DFT results

Crystal  Symmetry  System  Method  Remark  Highest zone-center phonon frequency [cm-1]
BaRuAs  P4/nmm  -1% biaxial strain in the (001) plane  PET-OMat-S (machine-learned potential)  without LO-TO splitting  260
FeCo$_2$AlC  P4/mmm  +2% biaxial strain in the (100) plane  PBEsol  without LO-TO splitting  740
TaCoSi  Cmcm  -  MACE-MPA-0 (machine-learned potential)  without LO-TO splitting  418
Cd$_4$SnS$_5$  I4/mmm  at 0.5 GPa  r²SCAN  without LO-TO splitting  271